DFT results

PBEsol predicts that a (0001)-oriented surface of Pt7Ag2 (space group P-31m) (13.8 Å film) has a surface energy σ of 1.6 J m⁻².